Computed values

tetragonal ZrO₂, Re-on-Zr substitution (Re_Zr) / hybrid DFT (HSE06) / Re–O nearest-neighbour bond length for charge +3 1.76 Å / rhenium displacement from the lattice site in the +3 charge state 0.31 Å / Re–O nearest-neighbour bond length for charge +2 1.80 Å / rhenium displacement from the lattice site in the +2 charge state 0.24 Å / Re–O nearest-neighbour bond length for charge +1 1.91 Å / rhenium displacement from the lattice site in the +1 charge state 0.02 Å
ferrite (Fe), substitutional S atom (S_Fe) / DFT-PBEsol (remark: the same calculation in RPBE missed its lab check) / elastic dipole P, with Pij = P δij (positive for expansion of the host) -0.2 eV
Mo(NH₂)I₂* → Mo(HI)(NH)I* on the Mo/N-terminated β-Mo₂N(001) surface / RPBE//rev-vdW-DF2 (remark: this method puts whole depositions too far uphill; the program warned about an electronic state) / energy of reaction with all species adsorbed separately 1.80 eV
Σ5 (210)[001] symmetric tilt grain boundary in fcc Cu, pulled along its normal at 0 K with the lateral lattice held, 30-site bicrystal 3.6 Å across at its narrowest with boundaries 12 Å apart / DFT-PBEsol (remark: not checked against measurements; too small to tell from the scatter between runs) / change in the ideal tensile strength from the perfect crystal's (that being pulled the same way in its smallest cell) -9.3 %
Cu at the (101̄1)[12̄10] symmetric tilt grain boundary of hcp Ru, one solute atom per 0.66 nm² / DFT (r2SCAN) (remark: this method missed its lab check) / segregation energy at the preferred site with respect to the substitutional position in bulk Ru (negative = exothermic) -0.54 eV
cubic ZnSe, Sn-on-Se substitution (Sn_Se) / G0W0@r²SCAN + r²SCAN relaxation energies (remark: may be too deep; the host's gap may be too narrow; not converged with the cell's size; not checked against measurements) / (2+/+) thermodynamic transition level above the valence band edge 0.55 eV
gas-phase dissociation TiCl(NMe2)⁻ → TiCl⁻ + NMe2 / ωB97M-V//ωB97X-D3(BJ) (remark: not checked against measurements; a ground state's spin is unsure) / dissociation energy D_0 3.12 eV
diamond (C), substitutional Al atom (Al_C), charge -1, no free-carrier scattering, 1e20 defects/cm³ / r²SCAN + T-matrix and Boltzmann transport (remark: this method missed its lab check on dopants that give free carriers) / reduction in lattice thermal conductivity at 300 K 67 % / increase in thermal resistivity at 300 K 0.86 m K/kW
an isolated pair of neutral Zr and Sn atoms, lowest electronic state found, classical scattering by the repulsive part of the potential, by centre-of-mass energy / scalar-relativistic ωB97M-V (remark: not checked against measurements) / σMT(E = 100 eV) 5.37 Å² / σMT(E = 300 eV) 3.34 Å² / σMT(E = 1000 eV) 1.86 Å² / σMT(E = 3000 eV) 0.994 Å²
alpha-quartz SiO2 (P3221), interstitial Ir, charge +1, spin 1, about C2 symmetry, nucleus: Ir with 2 O at 2.08 Å, part of the defect and with the most spin / PBEsol on HSE06 geometries / ∫(ρ↑ − ρ↓) dV over the atom's Voronoi cell 1.609 electrons
pristine surface of amorphous Al₂O₃, surface Al atom (bonded to 4 O; 1.8 Å below the surface's top heavy atom; one of 9 alike) / r²SCAN on r²SCAN+rVV10 geometries (remark: one small patch, and a learned potential made the glass) / Bader effective charge of aluminum in the ground state 2.48 e / Bader charge on core-ionised Al, counting the hole's positive charge 2.96 e / range (max − min) of Al 2p3/2 shifts over like atoms in the initial-state approximation 1.05 eV
wurtzite ZnO, Mn-on-Zn substitution (Mn_Zn) / r²SCAN with HSE06 band edges (remark: this method missed its lab check on levels) / ZPL energy for hole capture by the 0 charge state 1.41 eV / relaxation energy for hole capture in charge state 0 0.61 eV / mean energy of the phonons coupled to hole capture by a centre of charge 0 42 meV / Huang–Rhys factor S (lower bound, hole capture, q = 0) 14.5 / classical activation barrier to radiationless hole capture at a centre of charge 0 0.26 eV / emission FWHM at 300 K for hole capture in charge state 0 0.46 eV